Calculated properties

| Crystal | Space group | System | Functional | Remark | Calculated Eg [eV] | experimental value |
|---|---|---|---|---|---|---|
| Al3Co2Cu2 | I4/mmm, no. 139 | at a pressure of 3 GPa | DFT (PBEsol) | - | 0.00 | - |
| cubic perovskite CaNbO3 | - | - | r²SCAN+rVV10 | - | 0.00 | - |
| C14H4Te12 | P-1 | - | HSE06+D3 | - | 1.06 | - |
| NiCu2Al4 | Cmmm, no. 65 | lattice parameters set to IrCu2Al4 values | HSE06 hybrid DFT | - | 0.00 | - |
| C34H26 | P-1, no. 2 | at a pressure of 0.5 GPa | DD-RSH-CAM | - | 3.07 | - |
| AgAlSe2O8 | C2/m | at 6 GPa | HSE06 hybrid DFT | - | 3.84 | - |
| TiS2 | - | sheet, on the lattice of HfS2 | HSE06 hybrid DFT | - | 1.44 | - |
| Gd2MoO2 | I4/mmm, no. 139 | [001] axis strained by +2%, remaining dimensions unchanged | DFT (PBEsol) | - | 0.00 | - |
| C26H28N4O2 | P2_1/c, no. 14 | - | HSE06+D3(BJ) | doubtful: the cell isn't fully relaxed | 2.75 | - |
| Au2Ag2Ga | C2/c, no. 15 | - | HSE06 hybrid DFT | - | 0.00 | - |
| Si2H2Cl4 | P2_1/c, no. 14 | [001] axis strained by +1.5%, remaining dimensions unchanged | RS-DDH | - | 7.49 | - |
| P2S7 | P-1, no. 2 | - | SG4 | - | 1.80 | - |
| PbCu3Te2Se2 | Fmm2, no. 42 | - | DFT (PBEsol) | - | 0.00 | - |
| LaMnRuP2 | I-4m2 | - | HSE06 hybrid DFT | - | 0.00 | - |
| Li2TeBr6 | R-3, no. 148 | - | RS-DDH | - | 3.61 | - |
| Ba2CuP2 | Cmc21 | - | HSE06 hybrid DFT | - | 0.00 | - |
| MgCd2Hg2Te5 | I-4m2, no. 119 | - | r²SCANh | - | 1.07 | - |
| ZrIrCo4 | F-43m | +1.5% uniaxial strain along [001] | OFR2 | - | 0.00 | - |
| Bi3Se4 | R-3m, no. 166 | (0001) biaxial strain, ε = -2% | TPSS | - | 0.00 | - |
| B-ditantalum pentoxide | C2/c, no. 15 | - | HSE06 hybrid DFT | - | 4.66 | Ta2O5 (phase not stated): band gap 4.0 eV (n-type) |
| V4PbC2As | P-6m2, no. 187 | lattice parameters set to V4GaC2As values | HSE06 hybrid DFT | - | 0.00 | - |
| Sr3Sc2TiO9 | P-3m1 | - | DFT-LDA | - | 0.00 | - |
| Sb2Ga2SSe5 | Cm, no. 8 | uniaxial [001] strain of -1.5% | r²SCAN+D3(BJ) | - | 0.20 | - |
| AuSn2Sb3 | Cm, no. 8 | Imm2 ordering | r2SCAN meta-GGA | - | 0.00 | - |